Calculated properties

compound  symmetry  case  functional  remark  result  experiment
CdI2-type iron(II) bromide  -  2D sheet, 4L  r²SCAN+rVV10  -  electronic density of states near the Fermi level (within about 0.2 eV) 0.838 states/eV per atom; degree of spin polarisation around E_F -100 %; maximum site-projected spin moment 3.579 μB  -
C2 Nb1 V1  No. 187  (11-20) face, film thickness 5.9 Å  r2SCAN  -  magnetization M 0.15 μB per atom  -
rock-salt nickel oxide  -  (110) face, film thickness 4.4 Å  PBEsol  not the ground state; doubtful  degree of spin polarisation around E_F -0.68 %; maximum site-projected spin moment 0.191 μB  -
BiTe  P-3m1  S substituting for Te (site 2 of 3), 1 in 18  SevenNet-0+D3(BJ) (machine-learned potential)  -  substitution energy -0.26 eV  -
C1 N1 Nb1 Ti1  No. 187  manganese at the titanium position (MnTi) (next to 5 N), Mn doping level: 16.7%  LDA  -  electronic density of states near the Fermi level (within about 0.4 eV) 0.488 states/eV per atom; degree of spin polarisation around E_F -8.39 %; maximum site-projected spin moment 2.588 μB  -
Ge1 Pt2 Si1  No. 51  (100) face, film thickness 4.9 Å  r2SCAN  -  specific surface energy 0.67 J/m²  -
zirconium carbosulfide MAX phase  -  boron at the carbon position (BC), 1/8 substitution  LDA  doubtful: the average over energy may be far from the value at the Fermi level itself, and can even change the other way  electronic density of states near the Fermi level (within about 0.4 eV) 0.201 states/eV per atom  -
Pd1 Pt1 S1 Te1  No. 160  antimony at the sulfur position (SbS), 1/7 substitution  rev-vdW-DF2  -  substitution energy -0.06 eV  -
I2 K1 Na1  No. 166  -  PBE  -  calculated smallest valence-to-conduction band gap at the same k-point 3.842 eV  -
1T-tin diselenide  No. 164  2D sheet, 3L  r²SCAN+rVV10  -  calculated smallest valence-to-conduction band gap at the same k-point 1.176 eV  bulk SnSe2 (CdI2 type, P-3m1): smallest direct gap = 1.97 eV (single crystal, 77 K, allowed direct transitions, optical absorption edge)
Ge1 Hf1 O8 Si1 Sn1  No. 44  bismuth at the tin position (BiSn), 1/4 substitution  r2SCAN  doubtful  total spin moment m_s of the cell 0.926 μB  -
trichromium silicide  No. 225  -  PBEsol  -  cell length a 5.639 Å  -